PBEsol gives tetragonal Cr2CoB2(1 0 1) (space group P4/mbm, tetragonal) (6.5 Å film) (remark: doubtful) a net magnetization of 0.07 μ_B/atom.